According to HSE06-D3(BJ)//r²SCAN+rVV10, the etch step ClF3(g) → ClF (near the surface, with no covalent bond to it) + 2 F (each on 1 Si) (ClF3 breaking its Cl-F bond) on unpassivated (100) surface of silicon with p(2×2)-ordered asymmetric dimers (periodic slab with a lateral area of 1.18 nm²) (remark: not checked against measurements) has a product energy minus the sum of the isolated reactant energies of -8.17 eV. At the ωB97M-V//ωB97X-D3(BJ) level, gaseous Si(NHSiMe3)⁻ (triplet, anion of: (trimethylsilylamido)silicon) (remark: the singlet is spin-contaminated, so the true gap may differ much; a ground state's spin is unsure) shows a ΔE(triplet → singlet) excluding zero-point energy of 0.10 eV. At the rev-vdW-DF2 level, the surface reaction HCOOH_ads → HCOO_ads + H_ads on Mo(110) with 10.7 × 10¹⁴ cm⁻² of preadsorbed O (simulation cell of 1.12 nm² in the surface plane) (remark: not checked against measurements; the layer rearranges into a lower form than its reference; the layer has a lower arrangement that the search missed) shows a reaction energy relative to isolated adsorbed species, without coadsorbate interactions of -1.10 eV. At the transition-state theory on r²SCAN+rVV10 level, the reaction OH* + CF3C2H4SH → C3H4F3S* + H2O on amorphous SiO2 with a methylated surface, used as a model of SiOCH, having 2.8 Si-CH3 and 1.4 OH per square nanometer (10 Pa gas pressure, 1.45 nm² cell) (remark: this method missed its lab check on sticking probabilities; one patch of a glass that a learned potential made; the slab may have a lower form) shows a log₁₀ of the net reaction rate per surface site (s⁻¹) at 150 °C, side reactions ignored of -13.1, a log₁₀ of the net reaction rate per surface site (s⁻¹) at 250 °C, side reactions ignored of -10.9, a log₁₀ of the net reaction rate per surface site (s⁻¹) at 350 °C, side reactions ignored of -9.4 and a log₁₀ of the net reaction rate per surface site (s⁻¹) at 450 °C, side reactions ignored of -8.3. According to HSE06+rVV10 on r²SCAN+rVV10 geometries, one Nb atom on free-standing pristine monolayer 1H-WS2 (where it lands, in a periodic sheet of 81 atoms) has an E_HOMO vs. vacuum level on the side with the atom of -4.45 eV and an E_LUMO vs. vacuum level on the side with the atom of -3.44 eV. At the LAK on r²SCAN geometries level, a Zn atom (bonded to 4 O; 2.86 Å from the defect) at an O vacancy holding one H (charge -1; as H on metal; the missing O was bonded to 4 Zn; nearest metals Zn at 1.5 Å, Zn at 1.7 Å, In at 2.1 Å, Zn at 2.7 Å and Zn at 3.3 Å) in In-Ga-Zn oxide (amorphous, 1:1:4 metal atomic ratio) (remark: such values missed their lab check; a learned potential made the glass; it may ionize in a larger cell; metals trap two of the electrons, and in HSE06 such forms are almost never as stable as charge +1; the sign means little, as η is near 1) shows a C_Q (e²qQ/h) of ⁶⁷Zn of 24.3 MHz. According to detailed balance with unit sticking on optB88-vdW//rev-vdW-DF2, AlCpI2 adsorbed on Al/Ir-terminated IrAl(110) (remark: the same calculation in rev-vdW-DF2 missed its lab check on binding energies; some starts fell apart, so it may be short-lived) has a log10 k_des (s⁻¹) at 200 °C of -16.3, a log10 k_des (s⁻¹) at 300 °C of -10.0 and a log10 k_des (s⁻¹) at 400 °C of -5.6. According to scalar-relativistic r²SCAN, a free pair of neutral yttrium and silver atoms (lowest electronic state found, unrestricted calculation) (remark: spin-contaminated, so the true ground state's may differ) has a twice the total spin projection (2S_z) at 0.4 Å of 0.00, a twice the total spin projection (2S_z) at 0.5 Å of 0.00, a twice the total spin projection (2S_z) at 2 Å of 0.00, a twice the total spin projection (2S_z) at 2.2 Å of 0.00 and a twice the total spin projection (2S_z) at 2.4 Å of 0.00.